At the DFT (r2SCAN) level, the (010) face of VRh5 (space group Cmmm) (d_slab = 5.6 Å) shows a mean NN distance of 2.583 Å, a slab thickness between the outermost nuclei of 3.523 Å and a minimum interatomic distance of 2.582 Å.